Simulation summary

Calculations on an O atom (bonded to 3 In and 1 Zn; 2.90 Å from the defect) at interstitial H (charge +1; as a hydroxyl; nearest metals Zn at 2.4 Å, In at 2.4 Å, Zn at 2.6 Å, Ga at 2.7 Å and Zn at 2.9 Å) in amorphous 2:2:1 indium-gallium-zinc oxide with LAK on r2SCAN geometries (remark: such values missed their lab check; a learned potential made the glass) yield a quadrupole coupling C_Q of ¹⁷O of -2.68 MHz.

Calculations on a $\mathrm{Be_{Hf}}$ center in monoclinic hafnium oxide (total magnetic moment 0 μB for q = 0 and 1 μB for q = -1, metastable configuration at q = -1) with HSE06 (remark: it has rearranged away from the named sites; the same atoms are lower as another defect; one charge is never the lowest (negative U); one vibration describes it poorly; such values missed their lab check) yield an effective phonon energy (charge 0, along the 0/-1 configuration coordinate) of 89 meV, a Huang Rhys factor (charge -1, from the geometry of charge 0) of 120 and an effective phonon energy (charge -1, along the 0/-1 configuration coordinate) of 32 meV.

With ωB97M-V/SMD//B3LYP-D4 with no outer waters, we obtain for aqueous [Hf(H3SiO4)2(OH)2(H2O)2] (octahedral, singlet, ligand bound by 2 O, protonated at O ×6; ligand, in any protonation state: silicate) a lowest Wiberg bond order from Hf to the ligand's O of 0.63, a highest Wiberg bond order from Hf to the ligand's O of 0.74, a lowest Wiberg bond order from Hf to hydroxide of 0.75, a highest Wiberg bond order from Hf to hydroxide of 0.83 and a Wiberg bond order from Hf to water of 0.33.

Calculations on the reaction PH3(g) → PH2* + H* (dissociative adsorption) at the two atoms of one dimer (bare Ge and bare Ge) on clean Si(001)-2×1 (2.36 nm² cell) with r2SCAN+rVV10 (remark: not checked against measurements) yield a reaction energy (from the separated reactants to the product) of -1.66 eV.

Calculations on CHCHCHCHCHO adsorbed on the Ni (111) facet with RPBE//rev-vdW-DF2 (remark: the same calculation in rev-vdW-DF2 missed its lab check) yield a formation energy (against CH4(g), H2O(g) and H2(g)) of 7.40 eV.

Calculations on the 180° domain wall on (100) in polar orthorhombic (Pca21) ZrO$_2$ (with the tetragonal pattern kept and the polar layers in register) with r2SCAN (remark: not checked against measurements) yield a wall energy of 189.7 mJ/m², a barrier for the whole wall to move one step (with oxygen crossing the cation plane) of 849.3 mJ/m² and a change in polarization across the wall (with oxygen crossing the cation plane) of 135.9 μC/cm².

With HSE06, we obtain for a $\mathrm{Sb_{N}}$ center in beta-silicon nitride (No. 176) (charge -3, spin 1/2, on the N site with 3 Si at a mean 1.74 Å, about C1 symmetry, nucleus: Si with 4 N at 1.71 to 1.82 Å, 2.69 Å from the atom with the most spin) (remark: this charge is never the stable one; the isotropic part lacks core polarization) an isotropic ²⁹Si hyperfine coupling a of -7.76 MHz and an axial ²⁹Si hyperfine coupling b (A∥ = a + 2b) of -4.43 MHz.

Calculations on a $\mathrm{Mg_{Ta}}$ center in B-tantalum pentoxide (No. 15) with HSE06 (remark: the host's gap is unsure) yield a transition level above valence band (+1/0) of 1.39 eV and a transition level below conduction band (+1/0) of 3.37 eV.

Calculations on a Si atom (in SiH3; bonded to 3 H, and to 3 Mo of the surface) of the adsorbed product of the step SiH4 → SiH3* + H* on bare Mo(110) (coverage 0.89 per nm²) with r2SCAN on r2SCAN+rVV10 geometries (remark: the product may have lower forms) yield a Bader charge of Si (ground state) of 1.20 e, a Bader charge of Si (with the core hole, counting its charge) of 0.21 e and an adsorbate's gain of Bader electrons with the core hole (which overstates the charge transfer) of 1.07.

Calculations on Mg and Ti co-doped wurtzite AlN (16.7% and 16.7% of cation sites, respectively) (single-domain (0001) epitaxial film, +3% biaxial strain, alloy modeled by one Al$_{32}$Mg$_8$Ti$_8$N$_{48}$ SQS) with LDA (remark: the same calculation in r2SCAN+rVV10 missed its lab check; functionals disagree widely) yield a piezoelectric constant d33,f of a clamped film (along its normal) of 30.73 pm/V.

Calculations on the gas-phase reaction CH3Cl → CH2Cl + H with PBE0-D3(BJ) yield a C-H distance to the leaving ligand in the reactant of 1.086 Å, a total Wiberg-Mayer bond order to the leaving ligand of 0.94, a relaxed force constant of the bond that breaks of 543 N/m, a Bader charge on the leaving ligand in the reactant of 0.05 e and an electronic dissociation energy to unrelaxed fragments of 460 kJ/mol.

Calculations on a top Ga atom (originally bonded to 3 F and 2 O) carrying 2 hfac (the surface has 2 F fewer) on F-terminated β-Ga$_2$O$_3$(010) (11.6 F/nm²) (in-plane supercell area: 1.37 nm2) with r2SCAN+rVV10 (remark: a state may be metastable; the surface is metastable, as it has a lower form) yield a Bader charge of the Ga atom of 2.09 e, a total Bader charge of the ligands of -1.36 e, an outward displacement of the Ga atom of 0.11 Å, a length of the Ga atom's shortest bond to the surface of 1.84 Å and a number of the Ga atom's remaining bonds to the surface of 3.